{"compound": "substitutional N at the O site in amorphous In2O3", "system": "O site originally coordinated by four In atoms at 2.12, 2.15, 2.17 and 2.47 Å", "method": "r²SCAN", "remark": "a learned potential made the glass; not checked against measurements, and a related check on crystals missed; one site in one model", "ΔE_rxn of O vacancy filling (½N2 reference, charge 0 → -1, E_F = E_C, negative when favored) [eV]": 1.11, "ΔE_rxn of O vacancy filling (½N2 reference, charge +2 → -1, E_F = E_C, negative when favored) [eV]": 2.20}
{"compound": "trigonal Ta2C (tantalum hemicarbide)", "space_group": "#164", "system": "hydrogen trapped by the tantalum vacancy, H in 3-fold Ta coordination", "method": "r²SCAN", "remark": "not checked against measurements", "binding energy E_b between the vacancy and the H interstitial (zero-point vibrations omitted, positive if binding is favourable) [eV]": 0.88, "interstitial H–vacancy binding energy including zero-point energy (positive = attractive) [eV]": 0.93}
{"compound": "2×1-reconstructed clean Si(001) surface at +3.0% biaxial in-plane strain", "system": "reaction Ga (second layer) + Si (top layer) → Ga (top layer) + Si (second layer) (direct exchange between the top two layers; the two bonded atoms swap places directly, with no adatom or vacancy to help), 2.51 nm² supercell", "method": "r²SCAN+rVV10", "remark": "not checked against measurements; a bare dimer is flat rather than buckled in some state; a structure isn't fully relaxed; its electronic state is in doubt; on this stretched face a flat dimer may be lower; other bonds change too", "activation energy barrier (E_a) [eV]": 1.71, "ΔE‡_rev [eV]": 2.25}
{"compound": "gas-phase reaction Hf(CH3O)3Cp + cyclo[NHSiH2NHSiH2] → Hf(NHSiH2NHSiH2(cyclo[CHCHCHCHCH]))(CH3O)3", "system": "second reactant: a molecular model of a silazane ring of two Si; surface modeled: silicon nitride", "method": "ωB97M-V//ωB97X-D3(BJ)", "remark": "not checked against measurements; another of the model's groups binds in the highest saddle, which may lie too low; a structure keeps a stray imaginary mode", "298 K activation enthalpy for the singlet channel measured from the separated-reactant asymptote [kJ/mol]": 62.7}